DFT-HSE06 gives P1 Sb1 Sn1 Zn1(110) surface (Cc) (terminated by a half-occupied layer of Sb, with Zn beneath, from the bulk band edges) an EA of 3.77 eV.